{"formula": "CaC2-type barium peroxide", "xc": "DFT (LDA)", "lowest ω_opt(Γ) (< 0 if imaginary) [1/cm]": 183.4, "mean clamped-ion dielectric constant": 3.711, "polarization-averaged long-wavelength refractive index": 1.926, "birefringence Δn (ne − no)": 0.081, "experimental value": "refractive index 1.85 (at 589 nm, greatest principal value)"}
{"formula": "Mg3Zn2Te5", "sg": "I-4m2", "case": "on the lattice of Cd3Zn2Te5", "xc": "DFT-r2SCAN", "lowest ω_opt(Γ) (< 0 if imaginary) [1/cm]": 36.03}